Simulation summary

monoclinic PdHf₁₅O₃₂ (space group #5) by r²SCAN => calculated E_gap 2.2 eV
Al2Hf2O7 (space group Fd-3m), (110) surface by GGA-PBEsol (remark: perhaps lowered by a distortion) => E_surf 1.2 J m-2
monoclinic Sr₂NiF₆ (space group #14) by r2SCAN+U+rVV10 => cell volume per atom 13 Å³ per atom
hexagonal TbYB₄ (space group #191) by r2SCAN+rVV10 => formation energy per atom -0.6 eV/atom
Hf5Si3 (space group Pnma) by r²SCAN => shear modulus 87 GPa, modulus of elasticity 218 GPa
tetragonal CsPd₂AlGe (space group #139) by r2SCAN+rVV10 => theoretical density 6.62 g/cm³, ΔE vs. competing phases 84 meV/atom, cohesive energy per atom 4.04 eV/atom, density of states at the Fermi level 0.44 per eV per atom
wulfenite (PbMoO4) (space group I41/a) by r2SCAN+U => formation energy per atom -1.9 eV/atom [measured: formation enthalpy = -1051.9 kJ/mol (wulfenite, 298.15 K)]
rhombohedral Zr₂Te₃ (space group #148) by r2SCAN+rVV10 => cell volume per atom 28 Å³ per atom
orthorhombic Ca₃Y₂Ge₅ (space group #63) by r²SCAN => ΔE vs. competing phases 8 meV/atom, density of states at the Fermi level 0.30 per eV per atom
Ba3PbSe4 (space group Pm-3m) by r2SCAN+rVV10 => theoretical density 5.65 g/cm³, ΔE vs. competing phases 22 meV/atom, cohesive energy per atom 4.51 eV/atom
(103) orthorhombic CsWS₃ surface (space group #71) by r2SCAN+rVV10 => E_surf 0.2 J m-2
monoclinic Y₂Rh₂Si (space group #15) by r²SCAN => shear modulus 33 GPa, modulus of elasticity 89 GPa
hexagonal WTeSe (space group #187) by r2SCAN+rVV10 => theoretical density 9.38 g/cm³, ΔE vs. competing phases 49 meV/atom, cohesive energy per atom 4.85 eV/atom
MnOs2 (space group P2/m), (110) surface by r²SCAN => vacuum work function 4.8 eV
trigonal silicon (space group #162) by r²SCAN => bulk modulus 79 GPa [measured: Si (Fd-3m): bulk modulus = 99 GPa (experimental reference value)]
monoclinic Sr₁₅CaCu₃₂O₃₂ (space group #5) by B3LYP => theoretical density 5.26 g/cm³
rhombohedral MoSi₂P₄ (space group #160) by r²SCAN => formation energy per atom -0.4 eV/atom
orthorhombic Zr₃₆Ni₁₁N₁₂Po (space group #25), compare: mixture by LDA against the same mixture relaxed again => LDA energy relative to the mixture of competing phases 24 meV/atom
monoclinic CrSb₂O₆ (space group #15) by r2SCAN+U, with faces that a learned potential relaxed and DFT didn't => formation energy of a 5 nm nanoparticle from MLIP-relaxed slabs (no DFT relaxation) -1.722 eV/atom
triclinic Li₁₆Ni₄MoO₄(PO₄)₇ (space group #1) by r2SCAN+U => calculated min. direct gap 1.62 eV, calculated E_g (with SOC) 1.56 eV
(101̄) monoclinic Y₅ZrGe₃Se₃ surface (space group #8) by r²SCAN => r2SCAN E_ads(H₂, molecular) -0.33 eV
monoclinic La₆RhIr₂ (space group #15) by r²SCAN => formation energy per atom -0.6 eV/atom
LiHg2AlO4 (space group P2/c) by a learned potential, on slabs that it relaxed and DFT didn't => average surface energy of the equilibrium crystal shape from slabs relaxed with a machine-learned potential rather than DFT 0.58 J m-2, area fraction of the dominant facet family in the Wulff shape (MLIP-relaxed slabs, no DFT relaxation) 60 %, flatness of the Wulff construction from slabs optimized with a machine-learned interatomic potential and not with DFT 1.03, Wulff shape elongation (MLIP-relaxed slabs, no DFT relaxation) 2.28, equilibrium morphology sphericity (slabs optimised by ML potential, not by DFT) 0.82
tetragonal Al₄C₂SeS (space group #82), interstitial hydrogen atom (Hᵢ) by the study of a defect (r2SCAN, against HSE06's band edges) => defect formation energy at mid-gap under the most favorable growth conditions 0.89 eV